Computed values

Calculations on the band of the rock of SiH3 bonded to Si (2 modes per cell) at the reacting site after the step SiH4(g) → SiH3* + H* (at two neighbouring top atoms (bare Si and bare Si)) on otherwise hydrogen-covered silicon (111) face (1.2 nm² per periodic cell) with rev-vdW-DF2 (remark: the product may have lower forms) yield a harmonic wavenumber (intensity-weighted mean) of 504 cm-1.
With r2SCAN+rVV10, we obtain for the band of the bend of OH bonded to Si (mixed with the Si-O stretch of OH bonded to Si; motion of the slab's own bonds; 4 modes per cell) at the reacting site before the step O-H* + SiMe2(NMe2)2 → O-SiMe2(NMe2)* + HNMe2 on α-cristobalite SiO2(101) slab bearing 4.9 single silanols (≡Si-OH) per square nanometer of surface (1.6 nm² per periodic cell) (remark: such values missed their lab check in r2SCAN+rVV10) a harmonic wavenumber (intensity-weighted mean) of 959 cm-1 and a harmonic wavenumber with D in place of H of 733 cm-1.